Simulation summary

| compound | symmetry | system | method | average outward breathing displacement of the defect's nearest neighbours [angstrom] | maximum atomic displacement in the host lattice [angstrom] |
|---|---|---|---|---|---|
| TaNb₃C₄ | Pm3̄m | neutral vacancy on the Ta sublattice, 32-atom supercell | PBE | 0.025 | 0.068 |
| CaCu₅ | P6/mmm | neutral vacancy on the Cu sublattice (8-fold site), 36-atom supercell | PBE | 0.007 | 0.053 |
| Al5InGa2P6As2 | P1 | neutral P vacancy (site 3 of 6), 32-atom cell | r²SCAN | 0.018 | 1.005 |
| KLiBi₂O₆ | R3 | neutral Li on the Bi site (site 2 of 2), 30-atom supercell | PBEsol | -0.356 | 1.537 |
| YSc₂In₂N₅ | R3m | neutral vacancy on the N sublattice (site 5 of 5), 30-atom supercell | r²SCAN | 0.064 | 0.146 |
| HfTi3Si8 | Amm2 | neutral Ti vacancy (site 2 of 2), 36-atom cell | r²SCAN | -0.094 | 0.156 |
| δ-TiH₂ | Fm3̄m | neutral vacancy on the H sublattice, 48-atom supercell | PBEsol | -0.033 | 0.033 |
| Mg₃Zn₄O₇ | R3m | neutral vacancy on the O sublattice (site 4 of 7), 42-atom supercell | PBE | -0.067 | 0.289 |